Crystal, Case, Theory, Remark, Result
MoOF4 on O/Mo(110) at an O precoverage of 8.0 atoms/nm², periodic surface cell of 1.12 square nanometres, rev-vdW-DF2, "the layer rearranges into a higher form than its reference, and a lower one may exist", "shortest bond between an Mo atom of the adsorbate and an Mo atom of the surface 2.58 Å; d(F_ads–Mo_surf), shortest 2.11 Å; d(O_ads–Mo_surf), shortest 2.08 Å; maximum Mo–F bond distance in the adsorbate 2.06 Å; d_Mo–O of the adsorbed species 2.21 Å"
MoN(CO) adsorbed on Mo/N-terminated β-Mo2N(001), -, rev-vdW-DF2, -, "shortest bond between an Mo atom of the adsorbate and an Mo atom of the surface 2.72 Å; d(C_ads–Mo_surf), shortest 1.92 Å; d(N_ads–Mo_surf), shortest 1.97 Å; d_Mo–C of the adsorbed species 2.34 Å; d_Mo–O of the adsorbed species 2.27 Å; d_C–O of the adsorbed species 1.22 Å"